formula  space group  case  functional  theoretical bandgap [eV]  experiment
montroydite (HgO)  -  (001) in-plane biaxial strain of -1%  evGW0@r²SCAN  2.86  unstrained HgO (Pnma): band gap 2.21 eV (300 K)
Sc2WB6  P6/mmm  -  AM05  0.00  -
cubic Cd3HgS4  P-43m  -  DFT-HSE06  1.47  -
monoclinic AlIn2Se2S2  C2/m  -  HSE03  0.00  -